Computed values

crystal & space group & system & theory & result \\
\hline
LuRu2P2 & I4/mmm & - & SevenNet-0 (machine-learned potential) & bulk modulus 154 GPa \\
Ta2Si & I4/mcm & +3% biaxial strain in the (001) plane & vdW-DF3-opt2 & density of states within about 0.2 eV of the Fermi level 0.580 states/eV per atom; energy relative to the unstrained cell 32.80 meV/atom; mean in-plane stress, positive in tension 11.01 GPa \\
MgZn3Zr4Rh4 & I4mm & -1.6% uniaxial strain along [001] & DFT-PBEsol & density of states within about 0.4 eV of the Fermi level 0.605 states/eV per atom; energy relative to the unstrained cell 1.867 meV/atom; uniaxial stress, positive in tension -2.288 GPa \\
Fe2BaC2 & No. 139 & - & MS1 & volume 13.8 Å³ per atom \\
Sn3Rh3Zr3Li2Na & No. 44 & - & DFT-PBEsol & energy of formation -0.68 eV per atom \\
Ni2PtPdGe2 & No. 99 & - & DFT (LDA) & density of states within about 0.2 eV of the Fermi level 0.191 states/eV per atom \\
BiZr2Sb & No. 160 & uniaxially strained by -2.25% along [0001] & DFT-r2SCAN & calculated band gap 0.00 eV \\
CdLiRbO2 & No. 12 & +1% (001) biaxial strain & DFT-r2SCAN & energy relative to the unstrained cell 1.083 meV/atom; mean in-plane stress, positive in tension 1.052 GPa \\